First-principles data

Calculations on the reaction O-H* + Ni(acac)2 → O-Ni(acac)* + Hacac (first ligand exchange) on hydroxylated (101) surface of α-cristobalite SiO2, 4.9 OH nm⁻², all single silanols (1.63 nm² simulation cell) with RPBE//r2SCAN+rVV10 (remark: r2SCAN+rVV10 missed its lab check on barriers; a spin crossing wasn't calculated; its electronic state is in doubt) yield an activation energy with respect to the adsorbed reactant of 1.12 eV, a TS energy vs. separated reactants of 1.30 eV and a ΔE‡_rev (adsorbed products) of 0.20 eV. With RPBE//r2SCAN+rVV10, we obtain for the etch step (*Si)2(*SiH)SiH + H2O(g) + H2O(g) → (*Si)2SiH(OH) + *SiH2 + H2O(g) (H2O breaking the Si-Si dimer bond, with a second H2O as the proton's relay) on Si(100)-(2×1), with one H on each dimer atom (1.18 nm² cell) (remark: r2SCAN+rVV10 missed its lab check on barriers) a reaction barrier with respect to the adsorbed reactant of 1.42 eV, an ETS relative to the separated reactants of 1.41 eV and a barrier for the reverse step, starting from the adsorbed products of 1.62 eV. Calculations on the reaction GeCl4(g) → GeCl3* + Cl* (dissociative adsorption) at the two atoms of one dimer (bare Ge and bare Ge) on otherwise H-terminated Si(001)-(2×1) (2.36 nm² simulation cell) with HSE06-D3(BJ)//r2SCAN+rVV10 (remark: r2SCAN+rVV10 missed its lab check on barriers) yield an activation energy with respect to the adsorbed reactant of 0.20 eV, a TS energy vs. separated reactants of -0.38 eV, a backward reaction barrier of 2.42 eV and a max(Ej − Ei) over all states i and later states j of the reaction path of 0.20 eV.